DFT results

BLYP predicts that MgZnZr [#129] (+3% [100]/[001] shear strain) has a density of states N(E) averaged over approximately E$_F$ ± 0.2 eV of 0.619 states/eV per atom, an E(ε) − E(0) of 2.436 meV/atom and a shear stress of 1.256 GPa.